Computed values

## gaseous VO(OEt)2, name: diethoxooxovanadium
ωB97M-V//ωB97X-D3(BJ) results
remark: not checked against measurements
adiabatic IP: 8.11 eV

## gaseous Mn(CO)(PF3), name: carbonyl(trifluorophosphine)manganese
ωB97M-V//ωB97X-D3(BJ) results
remark: not checked against measurements
adiabatic IP: 6.08 eV